Calculated properties

formula  system  functional  remark  result
amorphous Ga-Zn-O with Ga:Zn = 1:2  O atom (bonded to 2 Ga and 2 Zn at 1.87 to 2.17 Å), defect-free, quenched sample 2  HSE06 on r2SCAN geometries  such values missed their lab check; a learned potential made the glass  oxygen-17 quadrupolar coupling C_Q -2.71 MHz
low-density amorphous structure of InGaZnO$_{4}$ at 5.24 grams per cubic centimetre  O atom (bonded to 1 In and 2 Zn at 1.90 to 1.99 Å), defect-free, quenched sample 4  LAK on r2SCAN geometries  such values missed their lab check; a learned potential made the glass  oxygen-17 quadrupolar coupling C_Q 4.59 MHz
amorphous indium gallium zinc oxide with an atomic ratio of In:Ga:Zn = 1:1:2  O atom (bonded to 1 In and 3 Zn; 3.17 Å from the defect) at interstitial H (charge -1; as H on metal; nearest metals Zn at 1.7 Å, In at 1.9 Å, Zn at 2.7 Å, Ga at 2.9 Å and Zn at 3.4 Å)  HSE06 on r2SCAN geometries  such values missed their lab check; a learned potential made the glass; usually not the lowest form at this charge; includes a lasting rearrangement of the glass  oxygen-17 quadrupolar coupling C_Q 4.23 MHz
amorphous indium gallium zinc oxide with an atomic ratio of In:Ga:Zn = 5:1:3  O atom (bonded to 2 In and 2 Zn; 3.68 Å from the defect) at interstitial H (charge +1; as a hydroxyl; nearest metals Zn at 2.4 Å, In at 2.6 Å, Ga at 2.6 Å, In at 2.8 Å and In at 3.1 Å)  LAK on r2SCAN geometries  such values missed their lab check; a learned potential made the glass; the sign means little, as η is near 1  oxygen-17 quadrupolar coupling C_Q 1.65 MHz
amorphous indium gallium zinc oxide with an atomic ratio of In:Ga:Zn = 2:2:1  O atom (bonded to 2 In and 1 Ga; 3.73 Å from the defect) at interstitial H (charge +1; as a hydroxyl; nearest metals Ga at 2.3 Å, Ga at 2.5 Å, Zn at 2.6 Å, In at 2.7 Å and Zn at 3.2 Å)  r²SCAN  such values missed their lab check; a learned potential made the glass  oxygen-17 quadrupolar coupling C_Q 3.46 MHz; electric-field-gradient (EFG) asymmetry η 0.58
amorphous In-Ga-O with In:Ga = 1:1  O atom (bonded to 2 In and 2 Ga at 1.89 to 2.30 Å), defect-free, quenched sample 2  LAK on r2SCAN geometries  such values missed their lab check; a learned potential made the glass  oxygen-17 quadrupolar coupling C_Q 1.57 MHz
amorphous indium gallium zinc oxide with an atomic ratio of In:Ga:Zn = 2:1:1  O atom (bonded to 1 In, 1 Ga and 1 Zn; 3.92 Å from the defect) at an O vacancy (charge 0; the missing O was bonded to 3 In and 1 Ga; nearest metals In at 1.5 Å, In at 1.9 Å, Ga at 2.4 Å, In at 2.8 Å and Zn at 3.2 Å)  LAK on r2SCAN geometries  such values missed their lab check; a learned potential made the glass; includes a lasting rearrangement of the glass  oxygen-17 quadrupolar coupling C_Q 3.38 MHz
amorphous Ga2O3  O atom (bonded to 4 Ga; to 3 Ga without the defect; 3.53 Å from the defect) at an O vacancy (charge +2; the missing O was bonded to 3 Ga; nearest metals Ga at 2.6 Å, Ga at 2.8 Å, Ga at 2.8 Å, Ga at 3.0 Å and Ga at 3.2 Å)  r²SCAN  such values missed their lab check; a learned potential made the glass  oxygen-17 quadrupolar coupling C_Q -3.93 MHz; electric-field-gradient (EFG) asymmetry η 0.42